Computed values

MnCoAl$_{2}$ (P4/mmm, #123) by hybrid DFT (HSE06) => net spin moment 1.20 μ_B/atom
Nb$_{2}$Re$_{2}$S$_{5}$Te$_{3}$ (P3m1, #156), (0001) plane strained biaxially by -1% by r2SCAN+rVV10 => near-Fermi-level density of states (DOS, window half-width ≈ 0.4 eV) 0.720 states/eV per atom